With HSE, we obtain for CuLuGe [P63mc] a bulk modulus of 97 GPa.
With GGA-PBEsol, we obtain for BaCuZnIn [R3m] a bulk modulus of 45 GPa.
Calculations on ZnLaSi [P63/mmc] with PET-OMat-S (machine-learned potential) yield a bulk modulus of 74 GPa.
With PET-OMAD-S (machine-learned potential), we obtain for Ba2OTe [P4/nmm] a bulk modulus of 38 GPa.
With HSE, we obtain for Sn4NiPd [P4/mmm] a bulk modulus of 93 GPa.
With PET-OMat-S (machine-learned potential), we obtain for Sc4Lu [I4/mmm] a bulk modulus of 47 GPa.
Calculations on Sc3CdO [Pm-3m] with HSE yield a bulk modulus of 104 GPa.
Calculations on HgHfF6 [R-3] with SevenNet-0+D3(BJ) (machine-learned potential) (remark: doubtful: it relaxed to a cell whose proportions differ from the given one's by over 8%) yield a bulk modulus of 16 GPa.